Simulation summary

Task: estimate the DFT (r2SCAN) result for an O vacancy with added 2 F near the interface of amorphous La2O3 on amorphous SiO2 (1.8 Å into the amorphous La2O3 from interface 1) (remark: one site in one model; the defect moves or rebonds away from this site; a lower structure may be missing; includes a wider rearrangement of the stack; not checked against measurements).
Answer: binding energy against dissociation into 2 free F atoms (positive = bound), with charge +2 conserved 9.08 eV, binding energy of 2 F relative to free atoms (positive = bound), with the Fermi level at the valence band maximum of amorphous La2O3 9.08 eV and E_bind(2 F) referenced to free atoms, positive for binding, at EF = midgap of a-La2O3 11.17 eV

Task: estimate the DFT (r2SCAN) result for O vacancy with 2 added F atoms near the amorphous ZrO2/amorphous Al2O3 interface (within non-crystalline Al2O3, 0.1 Å from interface no. 1) (remark: one site in one model; the defect moves or rebonds away from this site; a lower structure may be missing; includes a wider rearrangement of the stack; its depth differs with its charge; not checked against measurements).
Answer: binding energy of 2 F relative to free atoms (positive = bound), with the Fermi level at the valence band maximum of amorphous ZrO2 4.63 eV

Task: estimate the hybrid DFT (HSE06) result for an O vacancy with added 2 F near the interface of SiO2 on Si0.75Ge0.25(001) strained to Si (0.3 Å deep in Si0.75Ge0.25, measured from interface 1) (remark: one site in one model; includes a wider rearrangement of the stack; not checked against measurements).
Answer: binding energy against dissociation into 2 free F atoms (positive = bound), with charge 0 conserved 9.72 eV, energy gained on binding 2 isolated fluorine atoms, Fermi level at the VBM of Si0.75Ge0.25 9.72 eV, binding energy relative to 2 atomic F (positive if bound), Fermi level at the center of the Si0.75Ge0.25 bandgap 9.72 eV and binding energy relative to 2 atomic F (positive if bound), EF = E_VBM + Eg of Si0.75Ge0.25 9.72 eV

Task: estimate the DFT (r2SCAN) result for a V_As–2F complex near the Al2O3/As-terminated In0.5Ga0.5As(001) interface (1.1 Å beneath the top (001) surface of In0.5Ga0.5As, As-terminated, in contact with Al2O3, interface 1) (remark: one site in one model; not checked against measurements).
Answer: binding energy against dissociation into 2 free F atoms (positive = bound), with charge +1 conserved 11.43 eV, binding energy against dissociation into 2 free F atoms (positive = bound), with charge 0 conserved 11.36 eV, binding energy against dissociation into 2 free F atoms (positive = bound), with charge -1 conserved 11.56 eV, energy gained on binding 2 isolated fluorine atoms, Fermi level at the VBM of In0.5Ga0.5As 11.43 eV, binding energy relative to 2 atomic F (positive if bound), Fermi level at the center of the In0.5Ga0.5As bandgap 11.43 eV and binding energy relative to 2 atomic F (positive if bound), EF = E_VBM + Eg of In0.5Ga0.5As 11.43 eV